Within DFT-PBEsol, orthorhombic ordered Mg0.75Zn0.25Te0.875Se0.125 (Imm2) (-0.75% biaxial strain parallel to (001)) is found to have a conduction-band effective mass of 0.26 m0.